DFT results

| Crystal | Symmetry | Case | Theory | Remark | Result |
|---|---|---|---|---|---|
| HfS8Sn3 | R-3m | ε_biax = +1.5% in the (0001) plane | PBEsol | - | lattice strain perpendicular to the (0001) planes -0.686 % |
| As2CuGaRb | P-4m2 | under an applied pressure of 6 GPa | LDA | doubtful | electronic density of states near the Fermi level (within about 0.2 eV) 0.194 states/eV per atom |
| SSeTe4Zn6 | C222 | - | r2SCAN | - | V/N 25.9 A^3/atom |
| BiSbTe3 | - | nanosheet | PBE | - | hole effective mass mh* harmonically averaged over directions 0.475 mₑ |
| WC-type NbN | P-6m2 | - | MS2 | - | electronic density of states near the Fermi level (within about 0.2 eV) 0.084 states/eV per atom |
| Ca2TiSnO6 | P4/mmm | - | LDA | - | electron effective mass m* 0.63 mₑ |
| C15b Cu4MgSn | - | uniaxial strain ε = +1% along [110] | r2SCAN | - | electronic density of states near the Fermi level (within about 0.2 eV) 0.144 states/eV per atom; ΔE vs. the undeformed cell 0.667 meV atom⁻¹; σ_uniaxial (tensile > 0) 1.628 GPa |
| AsScSe2Te | R3m | - | PBE+D3(BJ) | - | hole effective mass mh* harmonically averaged over directions 0.620 mₑ; modulus of rigidity (Hill average) 33.68 GPa; Young's modulus (Voigt–Reuss–Hill average) 82.36 GPa; single-crystal elastic constant C11 104.8 GPa; single-crystal elastic constant C12 26.45 GPa |
| AlO6Sc2Y | P-6m2 | - | HSE06 | - | calculated bandgap energy 5.07 eV |
| Sc3InGa2N6 | C2/m | C2/m order with 53% unlike pairs | r2SCAN | - | density ρ 5.937 g cm⁻³; mean NN distance 2.177 Å |
| O5TiW | Amm2 | - | vdW-DF | doubtful: it includes the strain energy of another functional's geometry | formation energy per atom -2.61 eV/atom |
| As3GaIn2 | P3m1 | - | HSE06 | doubtful: the run may have ended in a false, metastable or unconverged electronic or spin state | calculated bandgap energy 0.00 eV |
| GeHf2 | I4/mcm | ε_biax = -1% in the (001) plane | PBE | - | V/N 19.2 A^3/atom |
| O7TaY3 | Cmcm | under an applied pressure of 8 GPa | PBEsol | - | longest O bond length in the first coordination shell 2.309 Å; volume strain εV -4.167 % |
| Ge3Si2Sn | I-4m2 | ε_biax = -1.5% in the (001) plane | PET-OMAD-S (machine-learned potential) | - | ΔE vs. the undeformed cell 3.255 meV atom⁻¹; average of the two in-plane principal stresses (tension taken as positive) -1.519 GPa |
| B4CoFe3 | Pc | - | PET-OMat-S (machine-learned potential) | - | incompressibility 253 GPa |